{"formula": "gas-phase dissociative electron attachment e⁻ + GeMe3(NHtBu) → GeMe3 + NHtBu⁻", "xc": "ωB97M-V//ωB97X-D3(BJ)", "remark": "not checked against measurements", "thermodynamic energy threshold E_thr at 0 K [eV]": 2.79}
{"formula": "the Σ5 (001) twist grain boundary in CsCl-type IrAl", "xc": "LAK + Landauer transport", "remark": "the same calculation in r2SCAN missed its lab check on pure metals' clean boundaries; a lower structure may exist", "AR [fΩ m²]": 18.2, "electron reflection coefficient R (mean) [%]": 84.1, "areal Landauer conductance [×10¹⁵ S/m²]": 0.04630}
{"formula": "bare CoSi2(111), ending in a Si-Co-Si trilayer", "case": "reaction Hf(NMe2)4 → Hf(NMe2)3* + NMe2* (Hf(NMe2)4 = tetrakis(dimethylamido)hafnium), 1.10 nm² cell", "xc": "optB88-vdW//r2SCAN+rVV10", "remark": "not checked against measurements", "reaction energy before product desorption, relative to the separated reactants [eV]": -2.79}
{"formula": "bare Si(100), with buckled dimers (p(2×2))", "case": "reaction PCl3 → PCl2* + Cl*, 1.18 nm² cell, gas at 10 Pa", "xc": "transition-state theory on rev-vdW-DF2//r2SCAN+rVV10", "remark": "this method missed its lab check on sticking probabilities; an upper limit; no saddle was found", "base-10 logarithm of the reactive sticking coefficient, 250 °C": 0.0}
{"formula": "non-crystalline HfO2 with 6.7 surface OH groups per square nanometer", "case": "bis(ethylcyclopentadienyl)ruthenium adsorbed on a full inhibitor layer of 3-hexyne (bound by hexyne + H* → C6H11*; 2.5 per nm²), less one molecule per cell,, 1.19 nm² cell", "xc": "ωB97M-V//r2SCAN+rVV10", "remark": "not checked against measurements; crowded by its periodic images; one patch of a glass that a learned potential made", "molecular adsorption energy (negative if bound) [eV]": -1.16}
{"formula": "sapphire (aluminium oxide)", "case": "V_{O}-Si_{Al} complex, charge -2, spin 1/2, about C1 symmetry, nucleus: Al with 5 O at 1.79 to 2.16 Å, 2.33 Å from the atom with the most spin", "xc": "HSE06", "remark": "the isotropic part lacks core polarization", "²⁷Al isotropic hyperfine coupling constant [MHz]": 110, "axial part b of the aluminum-27 hyperfine interaction (A∥ = A_iso + 2b) [MHz]": 5.99}
{"formula": "Cu2O(100) slab with 5.6 bridge-bonded OH per nm² (native Cu oxide model)", "case": "reaction O-[C6H11]* + HfCl4 → O-HfCl3* + [C6H11]Cl at a full inhibitor layer of 3-hexyne (bound by hexyne + H* → C6H11*; 2.8 per nm²), less one molecule per cell,, 1.43 nm² cell, gas at 10 Pa", "xc": "transition-state theory on rev-vdW-DF2//r2SCAN+rVV10", "remark": "not checked against measurements; a higher saddle may lie on the way; a surface atom is drawn up, over an unknown barrier; an unconfirmed saddle; other bonds change too; with estimated vibrations", "decadic logarithm of the rate coefficient in s⁻¹ for reaction out of the adsorbed state at 250 °C": -18.5}
{"formula": "WSi2 (tungsten disilicide)", "sg": "I4/mmm", "case": "vacancy-mediated Ti diffusion, on W's site, paired with a vacancy of W", "xc": "RPBE on r2SCAN geometries", "remark": "the same calculation in r2SCAN missed its lab check; may not be converged with the cell's size; an upper bound", "activation energy of diffusion at a fixed vacancy concentration [eV]": 6.35}
{"formula": "Ge", "sg": "P63/mmc", "case": "slip by 1/3[-1-123] on (11-22), between atomic planes 1.28 Å apart", "xc": "PBEsol on r2SCAN geometries", "remark": "not checked against measurements", "unstable stacking fault energy γ_usf with relaxation only normal to the slip plane [mJ/m²]": 1743}
{"formula": "gaseous [BBr3]2", "xc": "PBE0-D3(BJ)", "μ [D]": 0.06, "energy of the highest-lying occupied molecular orbital [eV]": -8.24, "calculated H-L gap [eV]": 6.12, "vibrational zero-point energy [kJ/mol]": 32.2, "standard entropy S° at 298 K [J/(mol K)]": 510, "strongest IR band position (harmonic) [cm-1]": 836}
{"formula": "interstitial K in amorphous InGaZnO4", "case": "Fermi level at mid-gap", "xc": "PBEsol on r2SCAN geometries", "remark": "not checked against measurements; a learned potential made the glass", "stable charge state q [e]": 1}
{"formula": "SiH(NMe2)3 adsorbed on bare Si0.5Ge0.5(100), with buckled dimers (p(2×2))", "case": "coverage 0.82 per nm², intact", "xc": "HSE06-D3//r2SCAN+rVV10", "remark": "the same calculation in r2SCAN+rVV10 missed its lab check; one random arrangement of the alloy", "adsorption energy, negative when adsorption is favourable [eV]": -1.94}
{"formula": "amorphous 1:3:2 indium-gallium-zinc oxide", "case": "O atom (neighbours Ga at 1.83 Å (which has 4 O), Ga at 1.87 Å (4 O), Zn at 2.02 Å (4 O); 1.45 Å from the defect) at an O vacancy (charge +1; the missing O was bonded to 2 Ga and 1 Zn; nearest metals Ga at 1.6 Å, Zn at 1.9 Å, Ga at 2.5 Å, Ga at 3.0 Å and In at 3.5 Å)", "xc": "r²SCAN", "remark": "not checked against measurements; a learned potential made the glass; it may ionize in a larger cell; this form is never the stable one in HSE06", "oxygen-17 isotropic hyperfine coupling (HFC) [MHz]": -110, "¹⁷O HFC tensor principal value of least magnitude [MHz]": -102, "principal ¹⁷O hyperfine coupling constant of intermediate magnitude [MHz]": -102, "¹⁷O hyperfine principal value (largest in magnitude) [MHz]": -126}
{"formula": "amorphous 10:1:1 indium-gallium-zinc oxide", "case": "O atom (bonded to 4 In; 3.51 Å from the defect) at an O vacancy holding one H (charge +1; as H on metal; the missing O was bonded to 4 In; nearest metals In at 2.2 Å, In at 2.2 Å, In at 2.3 Å, In at 2.3 Å and In at 3.4 Å)", "xc": "HSE06 on r2SCAN geometries", "remark": "such values missed their lab check; a learned potential made the glass", "C_Q (e²qQ/h) of ¹⁷O [MHz]": 2.01}
{"formula": "amorphous Al2O3 on (-201) β-Ga2O3", "case": "Al atom (bonded to 4 O at 1.75 to 1.83 Å; 4.9 Å into the amorphous Al2O3 from the interface) in a stack", "xc": "PBEsol ΔSCF on HSE06 geometries", "remark": "atoms' shifts narrowly missed their lab check; one small model of the interface; the glass has partly ordered; the frozen core made Al's shifts 12% off in test molecules", "ΔEB(Al 2p) referenced to the average line position inside the a-Al2O3 layer [eV]": -0.09, "initial-state component of the aluminum 2p chemical shift from the mean peak position inside the amorphous Al2O3 [eV]": -0.11, "core-hole screening contribution to the Al 2p shift with respect to the average line in the interior of the amorphous Al2O3 [eV]": 0.02}
{"formula": "the gas-phase oxidative addition Pt(CH3)2(cod) + CH3OH → PtH(CH3O)(CH3)2(cod)", "case": "cod: 1,5-cyclooctadiene", "xc": "ωB97X-D3(BJ)", "remark": "the path may end in a higher isomer of the product", "q(Pt) (Hirshfeld, product) [e]": 0.51}
{"formula": "a 4-layer stack of MoS2 in AbA CaC AbA BcB stacking", "case": "sites lettered from the bottom, anions in capitals", "xc": "LDA", "remark": "not checked against measurements", "calculated bandgap energy [eV]": 0.85}
{"formula": "gaseous HfCl(NH2)", "case": "name: amidochlorohafnium", "xc": "ωB97M-V without VV10//ωB97X-D3(BJ)", "remark": "not checked against measurements; the spin-orbit correction may lower a closed shell slightly too much", "mean static electronic polarisability [Å3]": 13.5}
{"formula": "β-gallia", "sg": "C2/m", "case": "Ga_{i}-N_{O} complex, charge +2, on the Ga site with 4 O at 1.84 to 1.87 Å and the O site with 3 Ga at 1.84 to 1.94 Å, atom: O with 4 Ga at 1.89 to 2.07 Å, 2.0 Å from the defect", "xc": "HSE06 ΔSCF on r2SCAN geometries", "remark": "such values missed their lab check", "O 1s core-level shift relative to the same site in the perfect crystal [eV]": 1.27, "O 1s XPS chemical shift vs. the mean of all oxygen sites in the defect-free crystal [eV]": 1.04}
{"formula": "La-substituted polar orthorhombic Hf0.5Zr0.5O2 with La on 12.5% of cation sites and 3.12% of the O sites vacant to compensate it", "case": "(111) film at 0% biaxial strain, one quasi-random Hf14Zr14La4O62 cell, single domain, axis 1 the long one and 3 along the polarization as counted from fluorite", "xc": "PBEsol", "remark": "not checked against measurements", "piezoelectric coefficient e31 [C m⁻²]": -0.87, "piezoelectric coefficient e32 [C m⁻²]": -1.43, "piezoelectric coefficient e15 [C m⁻²]": 0.08, "piezoelectric coefficient e24 [C m⁻²]": 0.60}
{"formula": "isolated system of one neutral phosphorus atom and one neutral iron atom", "case": "lowest electronic state found, classical scattering by the repulsive part of the potential, by centre-of-mass energy", "xc": "scalar-relativistic PBE0", "remark": "not checked against measurements", "σm at 100 eV [Å²]": 2.89, "σm at 300 eV [Å²]": 1.76, "σm at 1000 eV [Å²]": 0.874, "σm at 3000 eV [Å²]": 0.402}
{"formula": "amorphous 1:3:6 indium-gallium-zinc oxide", "case": "In atom (neighbours O at 2.04, 2.09, 2.13, 2.16 and 2.21 Å; nearest metal Ga at 2.99 Å; 4.52 Å from the defect) at an O vacancy (charge +1; the missing O was bonded to 4 Zn; nearest metals Zn at 1.8 Å, Zn at 2.1 Å, Zn at 2.7 Å, Zn at 2.8 Å and Ga at 3.5 Å)", "xc": "r²SCAN", "remark": "not checked against measurements; a learned potential made the glass; this method's Ga and In couplings were 30 to 70% too small in two measured radicals; the isotropic part lacks core polarization; this form is never the stable one in HSE06", "¹¹⁵In isotropic hyperfine coupling constant [MHz]": 116, "¹¹⁵In hyperfine coupling tensor principal component (smallest in magnitude) [MHz]": 112, "¹¹⁵In hyperfine coupling tensor principal component (intermediate in magnitude) [MHz]": 113, "¹¹⁵In hyperfine interaction along the principal axis of strongest coupling [MHz]": 123}
{"formula": "gaseous SiHFCl2⁺", "case": "doublet, cation of: dichlorofluorosilane", "xc": "ωB97X-D3(BJ)", "vibrational zero-point energy [eV]": 0.406, "lowest harmonic vibrational wavenumber [cm-1]": 194, "highest harmonic vibrational frequency [cm-1]": 2407}
{"formula": "a-InGaZnO4 (cooling rate 270 K/ps)", "case": "In atom (bonded to 5 O at 2.04 to 2.27 Å), defect-free, quenched sample 3", "xc": "r²SCAN", "remark": "such values missed their lab check, which had only other elements; a learned potential made the glass; the sign means little, as η is near 1", "¹¹⁵In nuclear quadrupole coupling constant (C_Q) [MHz]": 245, "asymmetry ηQ of the quadrupole coupling tensor": 0.98}